Calculated properties

We ran r²SCAN+rVV10 on tetragonal GaI5Pb [I-4] and found that its CBM effective mass is 1.57 m_e.
When hexagonal InPdTh [P-62m] is calculated with r²SCAN, the electron-phonon resistivity at 300 K is 45.8 μΩ cm.
We ran r²SCAN on trigonal C2ILa2 [P3121] and found that its calculated density is 5.90 g/cm³, its formation energy ΔE_cp relative to the most competing phases is 49 meV per atom, its crystal binding energy relative to isolated atoms is 5.73 eV/atom and its electronic density of states at the Fermi level N(E_F) is 0.42 per eV per atom.
When tetragonal AuBaBiPb2 [I4mm] is calculated with r²SCAN, the ΔE_f is -0.45 eV/atom.
When CsCa(CO3)F [P-6m2] is calculated with r²SCAN (remark: without LO-TO splitting), the highest optical phonon frequency at Γ is 1473 cm-1.
We ran PBEsol on tetragonal AlSb3Ti2 [P-4m2] and found that its λ⟨ω²⟩ is 128 meV² and its electron-phonon-coupling-weighted log-average phonon energy is 17.2 meV.
When rhombohedral CoLiO6Ti2 [R3] is calculated with r²SCAN+rVV10, the mean atomic volume is 9.4 A^3/atom.
When RbAsO2 [Pbcm] is calculated with r²SCAN, the magnetization M is 0.00 μ_B/atom.
We ran a learned potential, on a structure that the potential relaxed and DFT didn't on tetragonal BaGe4 [I4/mmm] and found that its equilibrium volume V_0 from ML force field relaxation only (no DFT relaxation) is 23.85 A^3/atom, its MLIP formation energy (MLIP-relaxed structure, no DFT relaxation) is -0.225 eV/atom and its machine-learned force field energy above the hull of competing phases (MLFF-optimised geometry, not optimised by DFT) is 124 meV per atom.
When IInTe (P21/c) is measured, the density is 5.07 g/cm³ (monoclinic, experimental density, not X-ray). We ran r²SCAN+rVV10 on monoclinic IInTe [P21/c] and found that its calculated density is 5.24 g/cm³, its formation energy ΔE_cp relative to the most competing phases is -27 meV per atom and its crystal binding energy relative to isolated atoms is 2.73 eV/atom.
When orthorhombic Ca2Cu [Pnma] is calculated with r²SCAN+rVV10, the ΔE_f is -0.06 eV/atom.
We ran PBEsol on BaSr3 [Pm-3m] and found that its PBEsol orientation-averaged coefficient of linear thermal expansion α at room temperature in the full quasiharmonic approximation is 21.7 10⁻⁶/K and its PBEsol thermal expansion mode cancellation ratio −α_neg/α_pos at room temperature is 1 %.
We ran r²SCAN+rVV10 on cubic H2Na6STe [Fm-3m] and found that its magnetization M is 0.00 μ_B/atom.
We ran r²SCAN on cubic H2Ta [Fm-3m] (no spin) and found that its calculated density is 13.26 g/cm³ and its electronic density of states at the Fermi level N(E_F) is 0.346 per eV per atom.
We ran r²SCAN on tetragonal As2CsIn4 [I4/mmm] and found that its magnetization M is 0.00 μ_B/atom.
When LaIrGe3 [I4mm] is calculated with r²SCAN, the electron-phonon resistivity at 300 K is 25.8 μΩ cm.
When tetragonal Ga5Pd [I4/mcm] is calculated with PBEsol, the calculated density is 7.46 g/cm³ and the electronic density of states at the Fermi level N(E_F) is 0.24 per eV per atom.
We ran r²SCAN, from the Fermi surface on tetragonal H7Hf4Nb5 [I4mm] and found that its average plasma frequency is 4.55 eV.
We ran r²SCAN on tetragonal LaRh2Si2 [I4/mmm] and found that its phonon-limited resistivity at room temperature along the most conductive direction (r2SCAN) is 15.42 μΩ cm, its resistivity ratio of the least conductive to the most conductive direction at the r2SCAN level is 2.14, its Ziman resistivity ρ_e-ph at T = 77 K (r²SCAN) is 3.22 μΩ cm, its temperature coefficient of the phonon-limited resistivity at room temperature in r2SCAN is 0.38 % per K, its electron transport lifetime τ_tr at room temperature (Drude model, r2SCAN) is 12.2 fs and its ħω_p (r²SCAN) is 4.10 eV.
We ran r²SCAN+rVV10 on tetragonal Be2F6KLi [I-42d] and found that its mean atomic volume is 12.4 A^3/atom.
We ran HSE06 on monoclinic Cr3O12RbTl2 [C2/m] and found that its calculated energy band gap is 2.96 eV.
We ran HSE06 on K2NaAlH6 [Fm-3m] and found that its ΔE_f is -0.28 eV/atom.
When Re3BeAlSi4 [Cm] is calculated with r²SCAN, the ΔE_f is -0.46 eV/atom.
When Hf2AsS2 [R-3m] is calculated with rev-vdW-DF2, the ΔE_f is -1.35 eV/atom.
We ran PET-OMAD on tetragonal GaScZr2 [P4/mmm] and found that its (∂P/∂T)_V at room temperature (MLIP) is 4.61 MPa/K.
When hexagonal In2Ni3Pb [P6/mmm] is calculated with r²SCAN, the calculated density is 9.71 g/cm³, the formation energy ΔE_cp relative to the most competing phases is 21 meV per atom, the crystal binding energy relative to isolated atoms is 3.72 eV/atom and the electronic density of states at the Fermi level N(E_F) is 0.63 per eV per atom.
We ran r²SCAN, for the best-conducting or the mean polarisation on AgAlGe [Ima2] and found that its first plasmon energy E_p (best-conducting or mean polarisation) is 13.92 eV.
When tetragonal In3Li2 [P4/m] is calculated with r²SCAN, the mean atomic volume is 21.2 A^3/atom.
We ran r²SCAN+rVV10, from the optical spectrum on orthorhombic BiNaPb [Cmmm] and found that its plasma frequency of the Drude term is 5.95 eV.
When cubic Cr2GaSc [Fm-3m] is calculated with r²SCAN+rVV10, the CBM effective mass is 0.71 m_e.
We ran r²SCAN+rVV10 on monoclinic Ag2Te4ThTl2 [C2/m] and found that its static dielectric constant ε_0 is 24.5.
We ran isotropic Eliashberg theory in PBEsol on rhombohedral Ca2N [R-3m] and found that its isotropic Eliashberg T_c is 0.0 K.